{"compound": "monoclinic ZrO2", "space_group": "P21/c", "system": "Hf on Zr's site next to Ti on Zr's site, charge -2, spin 1, about C1 symmetry, nucleus: O with 3 Zr at 2.11 to 2.20 Å and 1 Ti at 2.26 Å, 2.26 Å from the atom with the most spin", "method": "HSE", "¹⁷O isotropic hyperfine coupling constant [MHz]": 2.02, "electron–nuclear dipolar coupling constant T for ¹⁷O (A∥ = A_iso + 2T) [MHz]": -0.86, "oxygen-17 quadrupole coupling constant (QCC) [MHz]": -0.61, "electric field gradient asymmetry parameter": 0.56, "atomic spin population (Voronoi partitioning) [electrons]": 0.037, "Ns↑ − Ns↓ in the atom's PAW sphere [electrons]": -0.001}
{"compound": "alpha-Al₂O₃", "system": "cadmium-on-aluminum substitution (Cd_Al), charge 0, spin 1/2, about C1 symmetry, nucleus: O with 3 Al at 1.87 to 2.01 Å and 1 Cd at 2.18 Å, with the most spin", "method": "r²SCAN on HSE06 geometries", "remark": "in a test radical the isotropic part was over 25% off the all-electron value", "¹⁷O isotropic hyperfine coupling constant [MHz]": -48.0, "electron–nuclear dipolar coupling constant T for ¹⁷O (A∥ = A_iso + 2T) [MHz]": -42.4}
{"compound": "monoclinic HfO2", "space_group": "P21/c", "system": "La on Hf's site next to S on O's site, charge 0, spin 1/2, on the O site with 3 Hf at a mean 2.08 Å, about C1 symmetry, nucleus: O with 3 Hf at 2.10 to 2.15 Å, 2.55 Å from the atom with the most spin", "method": "HSE", "remark": "this charge is never the stable one", "¹⁷O isotropic hyperfine coupling constant [MHz]": -10.7, "electron–nuclear dipolar coupling constant T for ¹⁷O (A∥ = A_iso + 2T) [MHz]": -6.63, "atomic spin population (Voronoi partitioning) [electrons]": 0.040, "Ns↑ − Ns↓ in the atom's PAW sphere [electrons]": 0.002, "p contribution to the site's PAW-sphere spin magnetisation [electrons]": 0.032}
{"compound": "hafnon (HfSiO₄)", "system": "vacancy-lanthanum pair (V_O–La_Hf), charge 0, spin 1/2, about Cs symmetry, nucleus: O with 1 Si at 1.61 Å and 2 Hf at 2.21 to 2.25 Å, 1.61 Å from the atom with the most spin", "method": "r²SCAN on HSE06 geometries", "remark": "this charge is never the stable one; in a test radical the isotropic part was over 25% off the all-electron value", "¹⁷O isotropic hyperfine coupling constant [MHz]": -61.5, "electron–nuclear dipolar coupling constant T for ¹⁷O (A∥ = A_iso + 2T) [MHz]": -14.5}
{"compound": "Hf1 O4 Zr1", "space_group": "No. 7", "system": "titanium-lanthanum pair (Ti_Hf–La_Zr), polar orthorhombic phase, Hf and Zr in alternate (001) planes, charge 0, spin 1/2, about C1 symmetry, nucleus: O with 2 Zr at 2.04 to 2.17 Å and 1 Hf at 2.13 Å, 2.71 Å from the atom with the most spin", "method": "r²SCAN on HSE06 geometries", "remark": "a lower, rearranged state exists; in a test radical the isotropic part was over 25% off the all-electron value", "¹⁷O isotropic hyperfine coupling constant [MHz]": -3.19, "electron–nuclear dipolar coupling constant T for ¹⁷O (A∥ = A_iso + 2T) [MHz]": -4.18}
{"compound": "hexagonal La2O3", "space_group": "P-3m1", "system": "Hf on La's site next to Hf on La's site, charge -1, spin 1/2, about C1 symmetry, nucleus: O with 4 La at 2.31 to 2.57 Å, part of the defect, 5.09 Å from the atom with the most spin", "method": "DD-PBE0 on HSE06 geometries", "remark": "this charge is never the stable one; the cell is far too small for this state", "¹⁷O isotropic hyperfine coupling constant [MHz]": -2.53, "electron–nuclear dipolar coupling constant T for ¹⁷O (A∥ = A_iso + 2T) [MHz]": -0.17, "oxygen-17 quadrupole coupling constant (QCC) [MHz]": -1.09, "atomic spin population (Voronoi partitioning) [electrons]": 0.003}
{"compound": "rutile SnO₂", "space_group": "No. 136", "system": "hydrogen-zinc pair (Hᵢ–Zn_Sn), charge 0, spin 1/2, about C1 symmetry, nucleus: O with 2 Sn at 2.15 to 2.16 Å and 1 Zn at 2.35 Å, with the most spin", "method": "PBEsol on HSE06 geometries", "¹⁷O isotropic hyperfine coupling constant [MHz]": -20.3, "electron–nuclear dipolar coupling constant T for ¹⁷O (A∥ = A_iso + 2T) [MHz]": -78.7, "oxygen-17 quadrupole coupling constant (QCC) [MHz]": -5.37, "atomic spin population (Voronoi partitioning) [electrons]": 0.554}
{"compound": "zircon (ZrSiO₄)", "system": "hydrogen-vacancy pair (Hᵢ–V_O), charge -2, spin 1/2, about C1 symmetry, nucleus: O with 1 Si at 1.62 Å and 2 Zr at 2.10 to 2.29 Å, 2.29 Å from the atom with the most spin", "method": "PBEsol on HSE06 geometries", "¹⁷O isotropic hyperfine coupling constant [MHz]": -2.88, "electron–nuclear dipolar coupling constant T for ¹⁷O (A∥ = A_iso + 2T) [MHz]": -3.16, "oxygen-17 quadrupole coupling constant (QCC) [MHz]": -2.82, "atomic spin population (Voronoi partitioning) [electrons]": 0.033}
{"compound": "beta-Ga2O3", "space_group": "C2/m", "system": "Au on Ga's site, charge -1, spin 1/2, on the Ga site with 6 O at a mean 2.00 Å, about C1 symmetry, nucleus: O with 2 Ga at 1.80 Å and 1 Au at 2.09 Å, 2.09 Å from the atom with the most spin", "method": "r²SCAN on HSE06 geometries", "remark": "in a test radical the isotropic part was over 25% off the all-electron value", "¹⁷O isotropic hyperfine coupling constant [MHz]": -87.1, "electron–nuclear dipolar coupling constant T for ¹⁷O (A∥ = A_iso + 2T) [MHz]": -13.2}
{"compound": "α-quartz SiO₂", "space_group": "No. 154", "system": "tin-sulfur pair (Sn_Si–S_O), charge +3, spin 1/2, about C1 symmetry, nucleus: O with 2 Si at 1.59 to 1.63 Å, 3.91 Å from the atom with the most spin", "method": "DD-PBE0 on HSE06 geometries", "¹⁷O isotropic hyperfine coupling constant [MHz]": -1.60, "electron–nuclear dipolar coupling constant T for ¹⁷O (A∥ = A_iso + 2T) [MHz]": -0.68, "oxygen-17 quadrupole coupling constant (QCC) [MHz]": -5.55, "atomic spin population (Voronoi partitioning) [electrons]": 0.003}
{"compound": "bixbyite In2O3", "space_group": "Ia-3", "system": "Hf on In's site next to interstitial F, charge +1, spin 1/2, on the In site with 6 O at a mean 2.19 Å, about C1 symmetry, nucleus: O with 4 In at 2.13 to 2.23 Å, 2.62 Å from the atom with the most spin", "method": "DD-PBE0 on HSE06 geometries", "remark": "a lower, rearranged state exists", "¹⁷O isotropic hyperfine coupling constant [MHz]": -10.9, "electron–nuclear dipolar coupling constant T for ¹⁷O (A∥ = A_iso + 2T) [MHz]": -12.4, "oxygen-17 quadrupole coupling constant (QCC) [MHz]": -1.11, "atomic spin population (Voronoi partitioning) [electrons]": 0.069}
{"compound": "rutile GeO₂", "system": "palladium-on-germanium substitution (Pd_Ge), charge -1, spin 1/2, about C2h symmetry, nucleus: O with 2 Ge at 1.84 to 1.87 Å and 1 Pd at 1.97 Å, 1.97 Å from the atom with the most spin, mean of 2 alike", "method": "DD-PBE0 on HSE06 geometries", "¹⁷O isotropic hyperfine coupling constant [MHz]": -16.3, "electron–nuclear dipolar coupling constant T for ¹⁷O (A∥ = A_iso + 2T) [MHz]": -2.47, "oxygen-17 quadrupole coupling constant (QCC) [MHz]": 9.04, "atomic spin population (Voronoi partitioning) [electrons]": 0.009}
{"compound": "MgO", "space_group": "Fm-3m", "system": "B on Mg's site next to a vacancy of O, charge +2, spin 1/2, about Cs symmetry, nucleus: O with 6 Mg at 2.07 to 2.15 Å, 3.69 Å from the atom with the most spin", "method": "HSE", "¹⁷O isotropic hyperfine coupling constant [MHz]": -18.5, "electron–nuclear dipolar coupling constant T for ¹⁷O (A∥ = A_iso + 2T) [MHz]": -2.88, "oxygen-17 quadrupole coupling constant (QCC) [MHz]": -0.55, "electric field gradient asymmetry parameter": 0.11, "atomic spin population (Voronoi partitioning) [electrons]": 0.019, "Ns↑ − Ns↓ in the atom's PAW sphere [electrons]": 0.002}
{"compound": "cubic Y2O3", "space_group": "Ia-3", "system": "Al on Y's site next to a vacancy of O, charge -1, spin 1/2, on the Y site with 6 O at a mean 2.28 Å, about C1 symmetry, nucleus: O with 1 Al at 1.80 Å and 3 Y at 2.30 to 2.39 Å, 4.39 Å from the atom with the most spin", "method": "DD-PBE0 on HSE06 geometries", "¹⁷O isotropic hyperfine coupling constant [MHz]": -14.8, "electron–nuclear dipolar coupling constant T for ¹⁷O (A∥ = A_iso + 2T) [MHz]": -4.01, "atomic spin population (Voronoi partitioning) [electrons]": 0.025}
{"compound": "tetragonal SrTiO₃", "system": "iridium-on-titanium substitution (Ir_Ti), charge +1, spin 1, about C1 symmetry, nucleus: O with 1 Ti at 1.94 Å, 1 Ir at 1.98 Å and 2 Sr at 2.68 to 2.69 Å, 1.98 Å from the atom with the most spin", "method": "DD-PBE0 on HSE06 geometries", "remark": "some of the distortion may be the host's own", "¹⁷O isotropic hyperfine coupling constant [MHz]": -0.74, "electron–nuclear dipolar coupling constant T for ¹⁷O (A∥ = A_iso + 2T) [MHz]": -3.98, "oxygen-17 quadrupole coupling constant (QCC) [MHz]": -5.45, "atomic spin population (Voronoi partitioning) [electrons]": 0.047}